Calculated properties

Crystal & Symmetry & System & Theory & Remark & Surface energy σ [J/m2] \\
\hline
NbW2Mo & Immm, orthorhombic & (010) slab, 4.5-Å-thick slab & hybrid DFT (HSE06) & doubtful: it includes the strain energy of another functional's geometry & 3.28 \\
MoCo3Al2 & P4/mmm, tetragonal & (110) slab, 3.9-Å-thick slab & PBEsol+SOC & - & 2.68 \\
YFe2Ge2 & I4/mmm, tetragonal & (100) slab, 7.9-Å-thick slab & hybrid DFT (HSE06) & doubtful: it includes the strain energy of another functional's geometry & 0.59 \\
MgAg2GeSe4 & I-4 & (100) surface, 11.9 Å film & hybrid DFT (HSE06) & doubtful: it includes the strain energy of another functional's geometry & 0.49 \\